First-principles data

| crystal | space group | method | result |
|---|---|---|---|
| monoclinic Cr2 In1 Na3 S6 | C2/m | DFT-HSE06 | calculated lowest direct bandgap 2.87 eV |
| monoclinic Au1 K1 S3 Zr1 | P2₁/m | DFT-HSE06 | calculated lowest direct bandgap 0.54 eV; bandgap calculated with spin–orbit coupling (SOC) 0.59 eV; calculated minimum vertical band gap in the presence of SOC 0.61 eV |
| orthorhombic tricalcium disilicate | Ima2 | DFT-HSE06 | calculated lowest direct bandgap 6.49 eV; bandgap calculated with spin–orbit coupling (SOC) 6.42 eV |
| monoclinic Ba1 Ga2 Ge2 O8 | C2/c | DFT-r2SCAN | calculated lowest direct bandgap 4.14 eV |
| Tl2ReF6 | P-3m1 | DFT-HSE06 | calculated lowest direct bandgap 4.06 eV |
| orthorhombic Al2 As1 Mn1 O8 | Cmmm | DFT-HSE06 | calculated lowest direct bandgap 0.30 eV |
| tetragonal Cr1 F6 Hf1 | I4/mmm | r2SCAN+U | calculated lowest direct bandgap 1.87 eV; bandgap calculated with spin–orbit coupling (SOC) 1.79 eV |
| monoclinic C₁₃H₉NO₂ | P2₁ | DFT-HSE06 | calculated lowest direct bandgap 3.60 eV; bandgap calculated with spin–orbit coupling (SOC) 3.60 eV |
| triclinic C₁₀H₁₂N₄OS | P1̄ | r2SCAN+rVV10 | calculated lowest direct bandgap 3.53 eV |
| orthorhombic Cl3 I1 Tl4 | Cmmm | DFT-HSE06 | calculated lowest direct bandgap 2.58 eV; bandgap calculated with spin–orbit coupling (SOC) 2.29 eV; calculated minimum vertical band gap in the presence of SOC 2.29 eV |
| orthorhombic dichromium nitride | Pbcn | DFT-HSE06 | calculated lowest direct bandgap 0.82 eV |
| Ra2CuPoO6 | I4/mmm | DFT-HSE06 | calculated lowest direct bandgap 0.87 eV; bandgap calculated with spin–orbit coupling (SOC) 0.88 eV |
| trigonal F6 La1 Na1 Sr1 | P3 | DFT-HSE06 | calculated lowest direct bandgap 9.47 eV; bandgap calculated with spin–orbit coupling (SOC) 9.41 eV |
| orthorhombic Cs2 F6 K1 Ti1 | Immm | r2SCAN+U | calculated lowest direct bandgap 1.98 eV |
| monoclinic K2 O4 Pb1 Sr1 | P2/m | DFT-r2SCAN | calculated lowest direct bandgap 1.53 eV; bandgap calculated with spin–orbit coupling (SOC) 1.49 eV |
| monoclinic Cs3 K2 P4 | C2/m | DFT-HSE06 | calculated lowest direct bandgap 0.89 eV |
| rhombohedral Ce3 Cs3 Te8 Th1 | R3̄m | DFT-HSE06 | calculated lowest direct bandgap 2.13 eV |
| monoclinic Br1 H2 La1 S2 | P2₁/m | DFT-HSE06 | calculated lowest direct bandgap 3.68 eV; bandgap calculated with spin–orbit coupling (SOC) 3.66 eV |
| ScSbO4 | I41md | DFT-HSE06 | calculated lowest direct bandgap 3.03 eV; bandgap calculated with spin–orbit coupling (SOC) 3.04 eV; calculated minimum vertical band gap in the presence of SOC 3.04 eV |
| CaZrN2 | R-3m | GW (G0W0 from r2SCAN) | calculated lowest direct bandgap 2.18 eV; spectral weight of the quasiparticle peak at the VBM 0.75; quasiparticle renormalization factor Z at the CBM 0.80; bandgap calculated with spin–orbit coupling (SOC) 1.47 eV; calculated minimum vertical band gap in the presence of SOC 2.16 eV |
| Tl3Mg2USe6 | C2/m | r2SCAN+rVV10 | calculated lowest direct bandgap 1.39 eV; bandgap calculated with spin–orbit coupling (SOC) 1.09 eV |
| orthorhombic Cu3 O7 Pb1 Te1 | Pnma | DFT-HSE06 | calculated lowest direct bandgap 2.83 eV; bandgap calculated with spin–orbit coupling (SOC) 2.65 eV |
| Cs2CdVBr6 | Fm-3m | DFT-HSE06 | calculated lowest direct bandgap 2.51 eV |
| tetragonal Cl7 In1 Mg2 Rb2 | I4/mmm | r2SCAN+rVV10 | calculated lowest direct bandgap 4.54 eV |